First-principles data

A Ba dopant on an In site (Ba_In) in ZB InP was studied in DD-RSH-CAM, where its ε(1+/0) − Ev equals 0.60 eV, its Ec − ε(1+/0) equals 0.86 eV, its ε(0/1-) − Ev equals 0.85 eV and its Ec − ε(0/1-) equals 0.60 eV.